Simulation summary

Task: estimate the r²SCAN result for the vacancy-vacancy pair (VO–VO) in beta-Ga2O3 (O sites with 3 Ga ligands, mean bond length 1.91 Å, and 3 Ga ligands, mean bond length 1.87 Å, net spin moment 0 μB when the charge is +2 and 1 μB when it is +1) (remark: one charge is never the lowest (negative U)).
Answer: mass-weighted lattice relaxation ΔQ between the +2 and +1 charge states 5.29 amu^½ Å and largest single-atom relaxation between charge states +2 and +1 0.56 Å

Task: estimate the HISS result for substitutional Se on the O site (SeO) in α-quartz SiO2 (P3221) (net magnetization 2 μB (q = +2), 1 μB (q = +1), metastable geometry for q = +2).
Answer: mass-weighted lattice relaxation ΔQ between the +2 and +1 charge states 8.96 amu^½ Å and largest single-atom relaxation between charge states +2 and +1 1.15 Å

Q: What does HISS give for an Ir interstitial (Ir_i) in hexagonal GaN (net spin moment: 1 μB for charge +2, 0 μB for charge +1) (remark: one charge is never the lowest (negative U))?
A: The mass-weighted lattice relaxation ΔQ between the +2 and +1 charge states is 1.57 amu^½ Å and the largest single-atom relaxation between charge states +2 and +1 is 0.12 Å.

Q: What does HSE give for a native O interstitial (O_i) in monoclinic HfO2 (net spin moment: 0 μB for charge 0, 1 μB for charge -1) (remark: one charge is never the lowest (negative U))?
A: The mass-weighted lattice relaxation ΔQ between the 0 and -1 charge states is 6.52 amu^½ Å and the largest single-atom relaxation between charge states 0 and -1 is 0.99 Å.

Q: What does HSE give for an Au interstitial (Au_i) in diamond cubic Si (Fd-3m) (net magnetization 1 μB (q = 0), 0 μB (q = -1), metastable geometry for q = -1) (remark: one charge is never the lowest (negative U))?
A: The mass-weighted lattice relaxation ΔQ between the 0 and -1 charge states is 0.24 amu^½ Å and the largest single-atom relaxation between charge states 0 and -1 is 0.01 Å.

Task: estimate the DD-r²SCAN result for a Si vacancy (VSi) in 4H-SiC (at a cubic (k) Si lattice site, total spin moment 2 μB in the -2 charge state and 1 μB in the -3 charge state).
Answer: mass-weighted lattice relaxation ΔQ between the -2 and -3 charge states 0.73 amu^½ Å and largest single-atom relaxation between charge states -2 and -3 0.07 Å

Task: estimate the HISS result for substitutional Cr on the Zr site (CrZr) in monoclinic ZrO2 (net spin moment: 0 μB for charge +2, 1 μB for charge +1) (remark: the same atoms are lower as another defect; the spin is unsure).
Answer: mass-weighted lattice relaxation ΔQ between the +2 and +1 charge states 3.51 amu^½ Å and largest single-atom relaxation between charge states +2 and +1 0.45 Å

Q: What does r²SCAN give for antisite N on the Si sublattice (NSi) in β-Si3N4 (net spin moment: 1 μB for charge -2, 0 μB for charge -3)?
A: The mass-weighted lattice relaxation ΔQ between the -2 and -3 charge states is 2.74 amu^½ Å and the largest single-atom relaxation between charge states -2 and -3 is 0.50 Å.

Task: estimate the HSE result for an O vacancy near the interface in Hf0.5Zr0.5O2/SiO2/Si(001) (1.8 Å into the amorphous Hf0.5Zr0.5O2 from interface 3, the second interface of SiO2 with Hf0.5Zr0.5O2, at a site bonded to 1 Hf + 1 Si) (remark: one site in one model; one charge is only metastable; not converged with the cell's size; a lower structure may be missing; this method missed its lab check; includes rebonding).
Answer: 1D configuration coordinate offset ΔQ, charge states +2/0 18.1 amu^½ Å

Task: estimate the HISS result for the vacancy-vacancy pair (VO–VO) in InGaZnO4 (P2/m) (cation-ordered cell, pair of O sites: 1 Ga + 3 In neighbours, average bond length 2.15 Å, and 1 Ga + 3 In neighbours, average bond length 2.15 Å, M = 1 μB at charge +3, M = 0 μB at charge +2) (remark: one charge is never the lowest (negative U); an unsure charge correction).
Answer: mass-weighted lattice relaxation ΔQ between the +3 and +2 charge states 5.49 amu^½ Å and largest single-atom relaxation between charge states +3 and +2 0.22 Å

Task: estimate the HSE result for Ge on C's site next to a vacancy of C in C (Fd-3m) (net spin 1 μB at charge -1 and 0 μB at charge -2).
Answer: mass-weighted lattice relaxation ΔQ between the -1 and -2 charge states 0.21 amu^½ Å and largest single-atom relaxation between charge states -1 and -2 0.02 Å

Task: estimate the HSE result for N on a lattice site (NGe) in Ge-I (net magnetization 1 μB (q = 0), 0 μB (q = -1), metastable geometry for q = 0).
Answer: mass-weighted lattice relaxation ΔQ between the 0 and -1 charge states 3.58 amu^½ Å and largest single-atom relaxation between charge states 0 and -1 0.43 Å

Task: estimate the HSE result for a vacancy of Al in alpha-Al2O3 (R-3c) (net spin 1 μB at charge -2 and 0 μB at charge -3).
Answer: mass-weighted lattice relaxation ΔQ between the -2 and -3 charge states 1.50 amu^½ Å and largest single-atom relaxation between charge states -2 and -3 0.16 Å

Q: What does DD-r²SCAN give for a Si vacancy (VSi) in sinoite (Si2N2O) (net magnetization 0 μB (q = -2), 1 μB (q = -3), metastable geometry for q = -3)?
A: The mass-weighted lattice relaxation ΔQ between the -2 and -3 charge states is 4.35 amu^½ Å and the largest single-atom relaxation between charge states -2 and -3 is 0.86 Å.